## •N≡Ga3 dangling bond with an added Cl, near the interface of Si₃N₄ on polar-face Al₀.₂₅Ga₀.₇₅N, Si₃N₄/Al₀.₂₅Ga₀.₇₅N interface 2, nitrogen-polar (0001̄) orientation of the Al₀.₂₅Ga₀.₇₅N, 1.0 Å into the Al₀.₂₅Ga₀.₇₅N
HISS results
remark: one site in one model; a lower structure may be missing; the passivant also bonds to other atoms; the passivant doesn't stay bonded at the defect; the defect moves or rebonds away from this site; the same calculation in HSE06 missed its lab check
transition level above valence band of Al0.25Ga0.75N (0/-2): 2.42 eV

## N on O's site near the interface of SiO2 on the polar faces of Al0.25Ga0.75N, 2.5 Å into the amorphous SiO2 from interface 2, the N face, (000-1), of Al0.25Ga0.75N against SiO2, at a site bonded to 2 Si
HISS results
remark: one site in one model; the same calculation in HSE06 missed its lab check
transition level above valence band of Al0.25Ga0.75N (+1/0): 1.68 eV
transition level above valence band of Al0.25Ga0.75N (0/-1): 2.85 eV